First-principles data

- reaction Ir(EtCp)(cod)* → Ir(cyclo[C(CHCH3)CHCHCHCH])(cod)* + H* on Ir(111) precovered with 0.6 (EtCp) per nm², 1.61 nm² cell, cod: 1,5-cyclooctadiene: rev-vdW-DF2 (remark: this method missed its lab check on clean surfaces' barriers; it binds differently on the clean surface) energy of the transition state less that on the clean surface, both relative to the gas 0.30 eV
- reaction Ru(tmm)(CO)3* → Ru(tmm)(CO)2* + CO* on Ru(0001) precovered with 1.9 tmm per nm², 1.59 nm² cell, tmm: trimethylenemethane: r2SCAN+rVV10//rev-vdW-DF2 (remark: the same calculation in rev-vdW-DF2 missed its lab check on clean surfaces' barriers; the clean surface's value is doubtful) energy of the transition state less that on the clean surface, both relative to the gas 0.01 eV
- loss of CH₃ from Al(CH₃)₃* to give Al(CH₃)₂* + CH₃* on Al-terminated θ-CuAl₂(001) already covered by 6.8 CH₃ per nm², 1.46 nm² surface supercell: r2SCAN+rVV10//rev-vdW-DF2 (remark: the same calculation in rev-vdW-DF2 missed its lab check on clean surfaces' barriers; the surface itself rearranges; the layer rearranges into a higher form than its reference, and a lower one may exist; it binds differently on the clean surface) energy of the transition state less that on the clean surface, both relative to the gas 1.30 eV
- reaction MoCp(CO)2(NO)* → MoCp(CO)2* + NO* on Mo(110) precovered with 1.1 (Cp) per nm², 1.75 nm² surface supercell: rev-vdW-DF2 (remark: this method missed its lab check on clean surfaces' barriers; only an estimate, as no saddle converged; the clean surface's value is doubtful) energy of the transition state less that on the clean surface, both relative to the gas -0.04 eV
- the reaction HCl* → Cl* + H* on Rh(111) precovered with 4.0 Cl per nm², 1.01 nm² cell: optB88-vdW//rev-vdW-DF2 (remark: the same calculation in rev-vdW-DF2 missed its lab check on clean surfaces' barriers; the saddle is mainly another motion than the bond's breaking; the clean surface's value is doubtful) energy of the transition state less that on the clean surface, both relative to the gas 0.04 eV
- Si₃H₈* dissociation into SiH₃SiHSiH₃* and H* on the Si-terminated (112) surface of tetragonal MoSi₂ with 12.1 preadsorbed O atoms per nm², 1.24 nm² surface supercell: RPBE//rev-vdW-DF2 (remark: the layer has a lower arrangement that the search missed; the surface itself rearranges; may include a further rebuilding of the surface; it binds differently on the clean surface) energy of the transition state less that on the clean surface, both relative to the gas 0.72 eV